Computed values

Formula & Case & Method & Remark & E$_{TS}$ relative to the separated reactants [eV] & Reaction barrier from the adsorbed state [eV] \\
\hline
a-Si$_3$N$_4$ with 4.3 NH$_2$/nm² and 4.3 NH/nm² & reaction [C2H3O2]* + MoO2Cl2 → Cl* + [C2H3O2]MoO2Cl at a full inhibitor layer of acetic acid (bound by AcOH + NH2* → C2H3O2* + NH3; 4.3 per nm²), A = 1.16 nm² per cell & rev-vdW-DF2//r²SCAN+rVV10 & not checked against measurements; from a constrained structure, not a true saddle; its edge-sharing tetrahedra may be unusually reactive; one patch of a glass that a learned potential made; the slab has a lower form & 1.06 & 1.84 \\